DFT results

1. elementary step CH$_3$OH* ⟶ CH$_2$OH* + H* on a Ru(0001) surface precovered with hexafluoroacetylacetonate at 1.3 nm⁻², 1.59 nm² cell, hfac: hexafluoroacetylacetonate: optB88-vdW//rev-vdW-DF2 (remark: the same calculation in rev-vdW-DF2 missed its lab check on clean surfaces' barriers; any barrier to entering the layer is left out) saddle-point energy with respect to the gaseous reactant -0.36 eV
2. dissociation of adsorbed H$_2$O$_2$ into 2 adsorbed OH on Ir(111) with 2.9 preadsorbed CH$_2$CHCH$_2$ per nm², surface cell area 1.03 nm²: r²SCAN+rVV10//rev-vdW-DF2 (remark: the same calculation in rev-vdW-DF2 missed its lab check on clean surfaces' barriers; any barrier to entering the layer is left out) saddle-point energy with respect to the gaseous reactant -0.65 eV
3. the reaction MoCp(CO)2(NO)* → Mo(cyclo[CCHCHCHCH])(CO)2(NO)* + H* on Mo(110) precovered with 11.4 O per nm², 1.75 nm² cell: rev-vdW-DF2 (remark: this method missed its lab check on clean surfaces' barriers; the layer has a lower arrangement that the search missed; the layer rearranges into a higher form than its reference, and a lower one may exist) saddle-point energy with respect to the gaseous reactant -1.65 eV, TS energy shift, covered minus clean surface, gas-referenced 2.49 eV
4. reaction Rh(hfac)(CO)2* → Rh(hfac)(CO)* + CO* on Rh(111) precovered with 4.5 C2H5 per nm², 1.57 nm² cell, hfac: hexafluoroacetylacetonate: RPBE//rev-vdW-DF2 saddle-point energy with respect to the gaseous reactant 1.11 eV, TS energy shift, covered minus clean surface, gas-referenced 1.25 eV